DFT results

We ran SOGGA on a neutral vacant Nb site in barium yttrium niobium oxide (Ba₃YNb₂O₉) (#164) (simulation box of 30 atoms) and found that its electronic DOS in a window of about ±0.4 eV centered on the Fermi energy is 0.728 states/eV per atom.
When a Pt atom occupying a Ni lattice site (next to 1 Co and 11 Ni) in intermetallic CoNi₈ (#139) (substitution level 1/24) is calculated with DFT-PBEsol, the electronic DOS in a window of about ±0.4 eV centered on the Fermi energy is 1.366 states/eV per atom, the spin polarisation near the Fermi level is -66.50 %, the net spin magnetic moment per cell is 19.8 μB and the largest single-site spin moment (m_max) is 1.823 μB.
We ran DFT-r2SCAN on a Zn atom occupying a Ga lattice site (site 1 of 3) in intermetallic La₄Ga₃Sn (#25) (substitution level 1/12) and found that its electronic DOS in a window of about ±0.4 eV centered on the Fermi energy is 0.894 states/eV per atom.
When In substituting for Sn (site 3 of 3) in Ru5Sn7 (I4mm) (1 in 21) is calculated with DFT-r2SCAN, the electronic DOS in a window of about ±0.4 eV centered on the Fermi energy is 0.656 states/eV per atom.
We ran DFT-r2SCAN on Ga substituting for Cu in B2 PdCu (Pm-3m) (6.25% Ga) and found that its electronic DOS in a window of about ±0.4 eV centered on the Fermi energy is 0.596 states/eV per atom.
When a neutral Co interstitial in cobalt aluminum germanide (Co₂Al₂Ge) (#164) (simulation box of 30 atoms) is calculated with AM05, the electronic DOS in a window of about ±0.4 eV centered on the Fermi energy is 0.533 states/eV per atom.
When intermetallic CaRhAl₅ (#123) is calculated with rev-vdW-DF2, the electronic DOS in a window of about ±0.4 eV centered on the Fermi energy is 0.349 states/eV per atom.
We ran DFT-PBEsol on a neutral P interstitial in Y2Pt6P (C2/m) (36-atom cell) and found that its electronic DOS in a window of about ±0.4 eV centered on the Fermi energy is 0.404 states/eV per atom.
When Ti3Mn8Al (P3m1) is calculated with DFT-PBEsol, the electronic DOS in a window of about ±0.4 eV centered on the Fermi energy is 1.132 states/eV per atom.
When Se substituting for S (site 1 of 4) in ZrTaMo2S8 (P-6m2) (1 in 32) is calculated with vdW-DF-C09, the electronic DOS in a window of about ±0.4 eV centered on the Fermi energy is 0.278 states/eV per atom.
We ran r²SCAN+SOC on ScSe (P63/mmc) and found that its electronic DOS in a window of about ±0.4 eV centered on the Fermi energy is 0.495 states/eV per atom.
We ran HISS on a neutral La vacancy in LaNi4Zn2 (I4/mmm) (28-atom cell) and found that its electronic DOS in a window of about ±0.4 eV centered on the Fermi energy is 0.381 states/eV per atom.
We ran DFT-r2SCAN on a Bi atom occupying a Sc lattice site in rocksalt scandium monosulphide (#225) (substitution level 1/27) and found that its electronic DOS in a window of about ±0.4 eV centered on the Fermi energy is 0.437 states/eV per atom.
When a Si atom occupying a Mn lattice site in G-phase MnAl₁₂ (substitution level 1/4) is calculated with DFT-r2SCAN, the electronic DOS in a window of about ±0.4 eV centered on the Fermi energy is 0.375 states/eV per atom.
We ran DFT-HSE06 on an Au atom occupying a Ni lattice site in intermetallic Sc₂RuNi (#123) (substitution level 1/8) and found that its electronic DOS in a window of about ±0.4 eV centered on the Fermi energy is 0.309 states/eV per atom.
When intermetallic Zr₃Pt₂PdZn₃ (#157) is calculated with DFT-HSE06, the electronic DOS in a window of about ±0.4 eV centered on the Fermi energy is 0.506 states/eV per atom.
We ran rMS-RPBEl on intermetallic Ag₂Cu₃Al₈ (#65) and found that its electronic DOS in a window of about ±0.4 eV centered on the Fermi energy is 0.258 states/eV per atom.
We ran DFT-PBEsol on Hf4MoC5 (R-3m) and found that its electronic DOS in a window of about ±0.4 eV centered on the Fermi energy is 0.226 states/eV per atom.
When intermetallic TiMo₅PtAl (#25) is calculated with rev-vdW-DF2, the electronic DOS in a window of about ±0.4 eV centered on the Fermi energy is 0.973 states/eV per atom.
We ran optB88-vdW on molybdenum gallium carbide (Mo₂GaC) (#160) and found that its electronic DOS in a window of about ±0.4 eV centered on the Fermi energy is 0.554 states/eV per atom.
When intermetallic LaAuAl₅Ga (#99) is calculated with DFT-PBEsol, the electronic DOS in a window of about ±0.4 eV centered on the Fermi energy is 0.291 states/eV per atom and the mixing energy relative to LaAuGa₆ and LaAuAl₆ in the P4/mmm structure is -43.71 meV per atom.
We ran MS-B86bl on a Pb atom occupying a Ga lattice site (2-fold site) in intermetallic SrNi₂Ga₉ (#191) (substitution level 1/18) and found that its electronic DOS in a window of about ±0.4 eV centered on the Fermi energy is 0.367 states/eV per atom.
We ran DFT-HSE06 on Mg9InSn2 (P4/mmm) and found that its electronic DOS in a window of about ±0.4 eV centered on the Fermi energy is 0.335 states/eV per atom.
When intermetallic Fe₃Ni (#223) is calculated with SCAN, the electronic DOS in a window of about ±0.4 eV centered on the Fermi energy is 0.619 states/eV per atom, the spin polarisation near the Fermi level is -57.56 % and the largest single-site spin moment (m_max) is 2.817 μB.